DFT results

According to HSE06, Bi2WO6 (Aea2) (-4.5% biaxial strain in the (001) plane) has an effective mass of electrons of 1.12 mₑ.
According to PBEsol, MgCd4Se2Te3 (R3m) has an effective mass of electrons of 0.07 mₑ.